gaseous TiCp2Cl2⁺ (doublet, cation of: dichlorobis(cyclopentadienyl)titanium) was studied in ωB97X-D3(BJ), where its center-to-ligand d_min(Ti–C) equals 2.370 angstrom, its max. central atom-ligand distance d(Ti-C) equals 2.419 angstrom, its titanium–chlorine distance (centre to ligand) equals 2.229 angstrom, its chlorine–titanium–chlorine angle equals 96 °, its minimum Cl–Ti–Cp angle equals 108 ° and its maximum Cl–Ti–Cp angle equals 109 °.

Within ωB97X-D3(BJ), gaseous TiCp(OH)2⁺ (singlet, cation of: (cyclopentadienyl)dihydroxotitanium) is found to have a center-to-ligand d_min(Ti–C) of 2.290 angstrom, a max. central atom-ligand distance d(Ti-C) of 2.319 angstrom, a titanium–oxygen distance (centre to ligand) of 1.750 angstrom, a Cp–Ti–O bond angle of 124 ° and an oxygen–titanium–oxygen angle of 112 °.

gaseous TiCp(NH2)2 (name: diamido(cyclopentadienyl)titanium) was studied in ωB97X-D3(BJ), where its center-to-ligand d_min(Ti–C) equals 2.351 angstrom, its max. central atom-ligand distance d(Ti-C) equals 2.375 angstrom, its titanium–nitrogen distance (centre to ligand) equals 1.923 angstrom, its minimum angle between the Ti–Cp and Ti–N axes equals 120 °, its Cp-Ti-N angle (max.) equals 123 ° and its nitrogen–titanium–nitrogen angle equals 117 °.

gaseous Ti(allyl)Cl3⁺ (doublet, rearranged, cation of: (allyl)trichlorotitanium) was studied in ωB97X-D3(BJ), where its minimum internuclear distance r_min(Ti–C) equals 2.431 angstrom and its minimum internuclear distance r_min(Ti–Cl) equals 2.162 angstrom.